| crystal | system | theory | remark | work of adhesion between lower copper and upper NiAl [J m⁻²] |
|---|---|---|---|---|
| fcc-Cu(111)/CsCl-structured NiAl(110) heterointerface | layers listed bottom to top, 16:8 commensurate supercell, up to 2.6% strain, close-packed directions misaligned by 10° between successive crystals | RPBE | the same calculation in r2SCAN missed its lab check; an idealized interface | 2.09 |